Computed values

Mo₂TiSiC₄ (#156), (112̄0) slab, 8.3 Å slab / PBEsol / surface energy γ: 2.0 J/m²
Pd₂FeO₆, isolated sheet / r2SCAN / maximum atom-resolved spin moment: 3.445 μB
Ga₅P₃Sb₂ (#44), (010) slab, 10.1 Å slab / HSE06 / CBM depth below vacuum: 4.0 eV
InGa2P2Sb (Imm2), (010) surface, 8.2 Å film / r2SCAN+rVV10 / surface energy γ: 0.8 J/m²